First-principles data

* As vacancy complexed with 2 F near the Al2O3/As-terminated In0.5Ga0.5As(001) heterointerface, 1.1 Å deep in In0.5Ga0.5As, interface 1, top As-terminated In0.5Ga0.5As(001)/Al2O3 interface: DFT-HSE06 (remark: one site in one model; this method missed its lab check) Fermi contact coupling of 115In at the atom carrying the most spin, charge state 0 4881.0 MHz